Simulation summary

| compound | case | method | remark | shortest bond length P-Mo (to the surface) [Å] | longest bond length P-Mo (to the surface) [Å] | height above the adsorbate-free surface's top heavy atom [Å] |
|---|---|---|---|---|---|---|
| bare Mo(110) surface | P atom (bonded to 4 Mo of the surface) of reacted PCl3 (split into P (on Mo) and 3 × Cl (on Mo)), coverage 0.89 per nm² | r²SCAN+rVV10 | other products may be lower | 2.37 | 2.68 | 1.8 |